First-principles data

## BaAg₂SiSe₄ (space group I222)
SevenNet-0 (machine-learned potential) results
average volume per atom: 27 Å³ per atom

## In₂Ga₂TeSeS₂ (space group Cm)
HSE06+D3(BJ) results
average volume per atom: 26 Å³ per atom